Simulation summary

transition-state theory on rev-vdW-DF2//r2SCAN+rVV10 (no better than guessing on published processes) gives the initial uptake of MoOCl4 with no inhibitor on adsorbate-free NiAl(110) paired with non-crystalline SiO₂ bearing 4.1 OH per square nanometre (under 10 Pa of precursor) (remark: this method missed its lab check on sticking probabilities; first steps on ideal surfaces, not a film's selectivity; one patch of a glass that a learned potential made; the slab has a lower form; this approach missed its lab check on selectivity; uptake on NiAl(110) may be too high) a log10 of the uptake rate on NiAl(110) over that on SiO₂ at 250 °C of 2.3, a log10 of the uptake rate on NiAl(110) over that on SiO₂ at 400 °C of 2.9 and a log10 of the uptake rate on NiAl(110) over that on SiO₂ at 550 °C of 3.1.